DFT results

When a surface Zr atom (bonded to 6 O, and to N of the adsorbate; 0.8 Å below the adsorbate-free surface's top heavy atom) beside reacted Ta(NtBu)(NEt2)3 (split into C12H29N3Ta (on O and Zr) and C4H10N (on Zr)) on bare monoclinic ZrO2(-111) (coverage 0.56 per nm²) is calculated with r2SCAN ΔSCF on r2SCAN+rVV10 geometries (remark: its lab check passed, but had no case like this; other products may be lower; less sure for a transition metal in a compound), the Zr 3d5/2 CLS relative to the substrate component is 0.14 eV, the Zr 3d5/2 initial-state shift vs. the substrate line is 0.28 eV and the final-state component of the Zr 3d5/2 CLS (referenced to the substrate line) is -0.14 eV.

We ran RPBE ΔSCF on r2SCAN+rVV10 geometries on a Zr atom (bonded to 4 Cl, and to 5 Cu of the surface) of intact adsorbed ZrCl4 on uncovered (100) face of copper (θ = 0.99 nm⁻²) (remark: not checked against measurements; less sure for a transition metal in a compound) and found that its shift in Zr 3d5/2 core ionisation energy (binding energy plus adsorbate-free surface work function) relative to zirconium attached to 4 Cl in ZrCl$_{4}$ gas is -4.21 eV.

When a Zr atom (bonded to 4 Cl, and to 3 Co of the surface) of intact adsorbed ZrCl4 on uncovered (0001) face of cobalt (θ = 1.19 nm⁻²) is calculated with r2SCAN ΔSCF on r2SCAN+rVV10 geometries (remark: not checked against measurements; about the mean of a spin-split line; less sure for a transition metal in a compound), the shift in Zr 3d5/2 core ionisation energy (binding energy plus adsorbate-free surface work function) relative to zirconium attached to 4 Cl in ZrCl$_{4}$ gas is -4.12 eV, the zirconium 3d5/2 chemical shift (initial-state part, relative to zirconium bonded to 4 Cl in ZrCl$_{4}$ vapour, after adding the work function of the surface without adsorbates) is -0.82 eV and the final-state (FS) term of the Zr 3d5/2 CLS (ref. Zr bound to 4 Cl in ZrCl$_{4}$ gas, adsorbate-free surface WF added) is -3.30 eV.

We ran PBEsol ΔSCF on r2SCAN+rVV10 geometries on a Zr atom (bonded to 4 Cl, and to 2 F of the surface) of intact adsorbed ZrCl4 on amorphous HfO$_{2}$ bearing 6.7 fluorine atoms per square nanometer (θ = 0.84 nm⁻²) (remark: not checked against measurements; one small patch, and a learned potential made the glass; the surface is metastable, as it has a lower form; a bond of the surface opens; less sure for a transition metal in a compound) and found that its Zr 3d5/2 XPS peak shift in binding energy, referenced to Zr with 4 bonded Cl neighbours in ZrCl$_{4}$ vapour is -0.57 eV.

When a Zr atom (bonded to 4 Cl, and to 2 N of the surface) of intact adsorbed ZrCl4 on amorphous Si$_{2}$N$_{2}$O with surface densities of 1.7 NH$_{2}$, 3.4 OH and 3.4 NH per nm² (θ = 0.85 nm⁻²) is calculated with r2SCAN ΔSCF on r2SCAN+rVV10 geometries (remark: not checked against measurements; one small patch, and a learned potential made the glass; the surface is metastable, as it has a lower form; less sure for a transition metal in a compound), the Zr 3d5/2 XPS peak shift in binding energy, referenced to Zr with 4 bonded Cl neighbours in ZrCl$_{4}$ vapour is -1.92 eV, the Zr 3d5/2 initial-state shift vs. Zr bound to 4 Cl in ZrCl$_{4}$(g) is -0.94 eV and the screening term in ΔE$_{B}$(Zr 3d5/2) relative to Zr bound to 4 Cl in ZrCl$_{4}$(g) is -0.98 eV.

We ran r2SCAN ΔSCF on r2SCAN+rVV10 geometries on a Zr atom (bonded to 3 N and C, and to 3 Co of the surface) of intact adsorbed ZrCp(NMe2)3 on CoSi$_{2}$(111) without adsorbates, its outer trilayer consisting of one Co plane between two Si planes (θ = 0.91 nm⁻²) (remark: not checked against measurements; partly dissociated, with a bond stretched by over 18%; less sure for a transition metal in a compound) and found that its core-level Zr 3d5/2 binding-energy shift (relative to Zr bonded to 3 N and 5 C in gaseous ZrCp(NMe2)3, after adding the adsorbate-free surface's work function) is 0.36 eV, its initial-state part of the Zr 3d5/2 shift (relative to Zr bonded to 3 N and 5 C in gaseous ZrCp(NMe2)3, after adding the adsorbate-free surface's work function) is 2.98 eV and its final-state (screening) part of the Zr 3d5/2 shift (relative to Zr bonded to 3 N and 5 C in gaseous ZrCp(NMe2)3, after adding the adsorbate-free surface's work function) is -2.62 eV.

We ran PBEsol ΔSCF on r2SCAN+rVV10 geometries on a Zr atom (in a molecule with no bond to the surface; bonded to 4 N) of intact adsorbed Zr(NMe2)4 on β-Si$_{3}$N$_{4}$(0001) surface with 6.0 NH$_{2}$ and 6.0 NH groups per nm² (θ = 0.67 nm⁻²) (remark: not checked against measurements; less sure for a transition metal in a compound) and found that its core-level Zr 3d5/2 binding-energy shift relative to Zr bonded to 4 N in gaseous Zr(NMe2)4 is -0.62 eV.

When a Zr atom (in Cl3Zr; bonded to 3 Cl, and to Si of the surface) of the adsorbed product of the step Si-H* + ZrCl4 → Si-ZrCl3* + HCl on Si0.5Ge0.5(100)-(2×1), with one H on each dimer atom (coverage 0.82 per nm²) is calculated with HSE06 ΔSCF on r2SCAN+rVV10 geometries (remark: not checked against measurements; one random arrangement of the alloy; the product may have lower forms; less sure, as electrons probably drifted into a level that the hole pulls down; less sure for a transition metal in a compound), the Zr 3d5/2 XPS peak shift in binding energy, referenced to Zr with 4 bonded Cl neighbours in ZrCl$_{4}$ vapour is -3.16 eV.